First-principles data

Formula	Symmetry	Functional	Density of states at the Fermi level with spin-orbit coupling [per eV per atom]
ikunolite (Bi4S3)	-	r²SCAN+rVV10	0.07
EuPb2P2	R-3m	r²SCAN+rVV10	0.11